- MnFeCo3Pd3 (P4mm), +1.6% biaxial strain in the (001) plane, other dimensions held: DFT (PBE) net spin moment 1.62 μ_B/atom
- AlSb2BiTe5 (P3m1): DFT-LDA (remark: doubtful) density of electronic states g(E) within roughly 0.2 eV on either side of the Fermi level 0.206 states/eV per atom
- Mg5Cd2O7 (I4/mmm): DFT (PBE) harmonic average of the effective mass of holes over crystal directions 0.686 m0
- Au2In3Sb (R3m), -1.5% biaxial strain in the (0001) plane: DFT (PBEsol) lattice strain Δd/d0 of the (0001) planes 2.258 %
- MgZn3O4 (Pc): rigid-ion Morse (force field) V/N 11.7 Å^3/atom
- rhombohedral Co3GePdSi3 (R3, No. 146), -3.6% [0001] uniaxial strain, lateral dimensions fixed: DFT (PBE) average distance from each atom to its closest neighbor 2.348 Å, d_min(Si–first shell) 2.331 Å, largest Si–ligand distance in the first coordination shell 2.949 Å
- trigonal Ag5CuSn6 (P-3m1, No. 164): MS2 V/N 21.6 Å^3/atom
- ScNbZr2F6 (Amm2), at 1.5 GPa: r²SCAN+rVV10 V/N 13.6 Å^3/atom